First-principles data

Task: estimate the HSE06 result for wurtzite-type Zn0.67Mg0.33O containing Ce at 2.08% of cation sites and charge-balancing cation vacancies at 2.08% of cation sites (stress-free, Zn30Mg16CeO48 SQS supercell, one configuration) (remark: not checked against measurements).
Answer: longitudinal acoustic velocity along c (open circuit) 6.73 km s⁻¹

Task: estimate the PBEsol result for (Ca, Ti)-codoped w-AlN with Ca on 25% and Ti on 25% of cation sites (stress-free, Al24Ca12Ti12N48 SQS supercell, one configuration).
Answer: longitudinal acoustic velocity along c (open circuit) 7.85 km s⁻¹

Task: estimate the LDA result for (Be, Hf)-codoped w-GaN with Be on 25% and Hf on 25% of cation sites (stress-free, Ga24Be12Hf12N48 SQS supercell, one configuration) (remark: not checked against measurements).
Answer: longitudinal acoustic velocity along c (open circuit) 6.14 km s⁻¹

Q: What does r2SCAN+rVV10 give for (Be, Ti)-codoped w-GaN with Be on 12.5% and Ti on 12.5% of cation sites (stress-free, Ga36Be6Ti6N48 SQS supercell, one configuration) (remark: not checked against measurements)?
A: The longitudinal acoustic velocity along c (open circuit) is 7.85 km s⁻¹.

Q: What does LDA give for wurtzite Al0.67Sc0.33N with Ga on 16.7% of the cation sites ((0001) film at +2% biaxial strain, one quasi-random Al24Sc16Ga8N48 cell) (remark: not checked against measurements)?
A: The longitudinal acoustic velocity along c (open circuit) is 7.84 km s⁻¹.

Task: estimate the HSE06 result for (Mg, Ge)-codoped w-AlN with Mg on 16.7% and Ge on 16.7% of cation sites (stress-free, Al32Mg8Ge8N48 SQS supercell, one configuration).
Answer: longitudinal acoustic velocity along c (open circuit) 9.92 km s⁻¹

Task: estimate the LDA result for wurtzite AlN with 8.33% B on the cation sublattice ((0001) thin film under +3% biaxial strain, one quasirandom Al44B4N48 supercell) (remark: not checked against measurements).
Answer: longitudinal acoustic velocity along c (open circuit) 10.39 km s⁻¹

Task: estimate the r2SCAN+rVV10 result for (Mg, Ti)-codoped w-AlN with Mg on 16.7% and Ti on 16.7% of cation sites ((0001) thin film under 0% biaxial strain, one quasirandom Al32Mg8Ti8N48 supercell) (remark: not checked against measurements).
Answer: longitudinal acoustic velocity along c (open circuit) 9.40 km s⁻¹

Task: estimate the LDA result for (Zn, Ti)-codoped w-AlN with Zn on 8.33% and Ti on 8.33% of cation sites ((0001) thin film under -2% biaxial strain, one quasirandom Al40Zn4Ti4N48 supercell) (remark: not checked against measurements).
Answer: longitudinal acoustic velocity along c (open circuit) 10.30 km s⁻¹

Q: What does PBEsol give for wurtzite-type Al0.75Sc0.25N containing Zr at 18.8% of cation sites and charge-balancing cation vacancies at 6.25% of cation sites (stress-free, Al24Sc12Zr9N48 SQS supercell, one configuration)?
A: The longitudinal acoustic velocity along c (open circuit) is 7.23 km s⁻¹.

Q: What does HSE06 give for vacancy-compensated Ca-doped wurtzite AlN (Ca on 6.25% of cation sites, vacancies on 2.08% of N sites) (stress-free, Al45Ca3N47 SQS supercell, one configuration)?
A: The longitudinal acoustic velocity along c (open circuit) is 10.22 km s⁻¹.

Task: estimate the HSE06 result for hexagonal wurtzite GaN with compensating cation and N vacancies at sublattice site fractions of 4.17% and 4.17% respectively (σ = 0, Ga46N46 supercell) (remark: not checked against measurements).
Answer: longitudinal acoustic velocity along c (open circuit) 7.58 km s⁻¹

Q: What does PBEsol give for hexagonal wurtzite Al0.75Sc0.25N with compensating cation and N vacancies at sublattice site fractions of 4.17% and 4.17% respectively (stress-free, Al34Sc12N46 SQS supercell, one configuration)?
A: The longitudinal acoustic velocity along c (open circuit) is 8.17 km s⁻¹.

Task: estimate the r2SCAN+rVV10 result for wurtzite Ga0.75Sc0.25N with Y on 4.17% of the cation sites (stress-free, one quasi-random Ga34Sc12Y2N48 cell) (remark: not checked against measurements).
Answer: longitudinal acoustic velocity along c (open circuit) 7.14 km s⁻¹

Task: estimate the r2SCAN result for wurtzite AlN with 16.7% Dy on the cation sublattice (stress-free, Al40Dy8N48 SQS supercell, one configuration).
Answer: longitudinal acoustic velocity along c (open circuit) 8.39 km s⁻¹

Q: What does HSE06 give for (Mg, Ti)-codoped w-Al0.67Sc0.33N with Mg on 8.33% and Ti on 8.33% of cation sites (stress-free, Al24Sc16Ti4Mg4N48 SQS supercell, one configuration)?
A: The longitudinal acoustic velocity along c (open circuit) is 8.10 km s⁻¹.

Q: What does PBEsol give for wurtzite GaN with 8.33% La on the cation sublattice ((0001) thin film under -3% biaxial strain, one quasirandom Ga44La4N48 supercell) (remark: not checked against measurements)?
A: The longitudinal acoustic velocity along c (open circuit) is 7.49 km s⁻¹.

Q: What does LDA give for wurtzite GaN with Mg on 16.7% of the cation sites and Si on 16.7% of the cation sites ((0001) film at 0% biaxial strain, one quasi-random Ga32Mg8Si8N48 cell) (remark: not checked against measurements)?
A: The longitudinal acoustic velocity along c (open circuit) is 8.40 km s⁻¹.

Q: What does r2SCAN give for wurtzite Al0.67Sc0.33N with B on 8.33% of the cation sites ((0001) film at +1% biaxial strain, one quasi-random Al28Sc16B4N48 cell) (remark: not checked against measurements)?
A: The longitudinal acoustic velocity along c (open circuit) is 8.11 km s⁻¹.

Q: What does r2SCAN+rVV10 give for wurtzite Zn0.67Mg0.33O with 8.33% Sr on the cation sublattice (stress-free, Zn28Mg16Sr4O48 SQS supercell, one configuration) (remark: not checked against measurements)?
A: The longitudinal acoustic velocity along c (open circuit) is 6.47 km s⁻¹.

Task: estimate the r2SCAN result for vacancy-compensated Ca-doped wurtzite Al0.75Sc0.25N (Ca on 6.25% of cation sites, vacancies on 2.08% of N sites) (stress-free, Al33Sc12Ca3N47 SQS supercell, one configuration).
Answer: longitudinal acoustic velocity along c (open circuit) 8.71 km s⁻¹

Task: estimate the r2SCAN result for wurtzite GaN with 33.3% In on the cation sublattice ((0001) thin film under +1% biaxial strain, one quasirandom Ga32In16N48 supercell) (remark: not checked against measurements).
Answer: longitudinal acoustic velocity along c (open circuit) 7.03 km s⁻¹

Task: estimate the LDA result for wurtzite GaN with 20.8% Sc on the cation sublattice (stress-free, Ga38Sc10N48 SQS supercell, one configuration) (remark: not checked against measurements).
Answer: longitudinal acoustic velocity along c (open circuit) 7.43 km s⁻¹

Q: What does r2SCAN+rVV10 give for wurtzite AlN with Zn on 8.33% of the cation sites and Hf on 8.33% of the cation sites ((0001) film at -1% biaxial strain, one quasi-random Al40Zn4Hf4N48 cell) (remark: not checked against measurements)?
A: The longitudinal acoustic velocity along c (open circuit) is 9.22 km s⁻¹.

Q: What does LDA give for wurtzite GaN with 33.3% Y on the cation sublattice ((0001) thin film under -2% biaxial strain, one quasirandom Ga32Y16N48 supercell) (remark: not checked against measurements)?
A: The longitudinal acoustic velocity along c (open circuit) is 6.66 km s⁻¹.

Task: estimate the PBEsol result for (Ca, Si)-codoped w-AlN with Ca on 8.33% and Si on 8.33% of cation sites ((0001) thin film under -2% biaxial strain, one quasirandom Al40Ca4Si4N48 supercell) (remark: not checked against measurements).
Answer: longitudinal acoustic velocity along c (open circuit) 10.57 km s⁻¹

Q: What does r2SCAN give for wurtzite AlN with 8.33% In on the cation sublattice ((0001) thin film under 0% biaxial strain, one quasirandom Al44In4N48 supercell) (remark: not checked against measurements)?
A: The longitudinal acoustic velocity along c (open circuit) is 10.30 km s⁻¹.

Q: What does r2SCAN give for (Zn, Si)-codoped w-AlN with Zn on 16.7% and Si on 16.7% of cation sites (stress-free, Al32Zn8Si8N48 SQS supercell, one configuration)?
A: The longitudinal acoustic velocity along c (open circuit) is 10.30 km s⁻¹.

Q: What does r2SCAN give for wurtzite AlN with 25% B on the cation sublattice (stress-free, Al36B12N48 SQS supercell, one configuration)?
A: The longitudinal acoustic velocity along c (open circuit) is 11.15 km s⁻¹.

Q: What does r2SCAN give for (Mg, Mo)-codoped w-GaN with Mg on 25% and Mo on 8.33% of cation sites (stress-free, Ga32Mg12Mo4N48 SQS supercell, one configuration) (remark: not checked against measurements; the gap is narrow, which makes responses unsure)?
A: The longitudinal acoustic velocity along c (open circuit) is 7.37 km s⁻¹.

Q: What does HSE06 give for (Be, Si)-codoped w-AlN with Be on 25% and Si on 25% of cation sites (stress-free, Al24Be12Si12N48 SQS supercell, one configuration)?
A: The longitudinal acoustic velocity along c (open circuit) is 11.43 km s⁻¹.

Q: What does r2SCAN+rVV10 give for (Ca, Ti)-codoped w-AlN with Ca on 16.7% and Ti on 16.7% of cation sites ((0001) thin film under +1% biaxial strain, one quasirandom Al32Ca8Ti8N48 supercell) (remark: not checked against measurements)?
A: The longitudinal acoustic velocity along c (open circuit) is 8.71 km s⁻¹.